r²SCAN predicts that Mg5In (space group Cmmm) has a resistivity times mean free path along worst axis of 10.7 ×10⁻¹⁶ Ω m².
r²SCAN+rVV10 predicts that orthorhombic Cs2RbOF (space group No. 63) has a formation energy of -1.84 eV/atom.
r²SCAN+U predicts that monoclinic Na3Cr2VO6 (space group No. 12) has a volume of 10.3 Å³/atom.
r²SCAN gives rhombohedral neptunium monocarbide (space group No. 166) an interband ε2 (3 eV) of 7.8 and an interband ε2 (5 eV) of 9.0.